First-principles data

Within the study of a defect (r²SCAN+rVV10, against HSE06's band edges), interstitial H in K2AgSbCl6 (P21/c) is found to have a ΔH$_f$ of the defect at E$_F$ = E$_{VBM}$ + E$_g$/2 in its most favorable growth limit of 1.61 eV and a formation energy of interstitial H⁺ with the Fermi level at the valence band maximum of 0.63 eV.